InGa4S7 (Pmn21) was studied in r²SCAN+rVV10, where its mean Bader charge on indium atoms equals 1.02 e, its mean Bader charge on gallium atoms equals 1.31 e and its mean Bader charge on sulfur atoms equals -0.90 e. Co2Pd (I4/mmm) was studied in DFT (r2SCAN), where its mean Bader charge on cobalt atoms equals 0.23 e and its mean Bader charge on palladium atoms equals -0.46 e. Within DFT (r2SCAN), hexagonal gadolinium copper aluminum germanide (Gd3CuAl3Ge2) (P-62m) is found to have a mean Bader charge on gadolinium atoms of 1.39 e, a mean Bader charge on copper atoms of -1.59 e, a mean Bader charge on aluminum atoms of 0.43 e and a mean Bader charge on germanium atoms of -1.94 e. Cu2ZnSnS4 (Pmn21) was studied in DFT (r2SCAN), where its mean Bader charge on copper atoms equals 0.54 e, its mean Bader charge on zinc atoms equals 0.95 e, its mean Bader charge on tin atoms equals 1.53 e and its mean Bader charge on sulfur atoms equals -0.89 e. Within DFT (r2SCAN), hexagonal intermetallic Pd6In2Bi (P-62m) is found to have a mean Bader charge on palladium atoms of -0.31 e, a mean Bader charge on indium atoms of 0.69 e and a mean Bader charge on bismuth atoms of 0.52 e. Within DFT (r2SCAN), Rh6PdPt (C2/m) is found to have a mean Bader charge on rhodium atoms of 0.06 e, a mean Bader charge on palladium atoms of -0.08 e and a mean Bader charge on platinum atoms of -0.29 e. Within r²SCAN+rVV10, monoclinic sodium lead neptunium selenide (Na2Pb3NpSe6) (C2/m) is found to have a mean Bader charge on sodium atoms of 0.85 e, a mean Bader charge on lead atoms of 0.97 e, a mean Bader charge on neptunium atoms of 1.88 e and a mean Bader charge on selenium atoms of -1.08 e. triclinic C16H13Cl5CoN4 (P-1) was studied in r²SCAN+rVV10, where its mean Bader charge on cobalt atoms equals 1.16 e, its mean Bader charge on carbon atoms equals 0.29 e, its mean Bader charge on nitrogen atoms equals -1.33 e, its mean Bader charge on hydrogen atoms equals 0.24 e and its mean Bader charge on chlorine atoms equals -0.71 e. Within DFT (r2SCAN), tetragonal intermetallic Mn2WAl (P4/mmm) is found to have a mean Bader charge on manganese atoms of -0.29 e, a mean Bader charge on tungsten atoms of -0.46 e and a mean Bader charge on aluminum atoms of 1.03 e. cubic H6Na2Si (Fm-3m) was studied in DFT (r2SCAN), where its mean Bader charge on sodium atoms equals 0.89 e, its mean Bader charge on silicon atoms equals 2.83 e and its mean Bader charge on hydrogen atoms equals -0.77 e. NiAuZn4 (C2/m) was studied in DFT (r2SCAN), where its mean Bader charge on nickel atoms equals -0.22 e, its mean Bader charge on gold atoms equals -0.85 e and its mean Bader charge on zinc atoms equals 0.27 e. Within DFT (r2SCAN), Eu2Rh5B4 (Fmmm) is found to have a mean Bader charge on europium atoms of 1.40 e, a mean Bader charge on rhodium atoms of -0.46 e and a mean Bader charge on boron atoms of -0.12 e.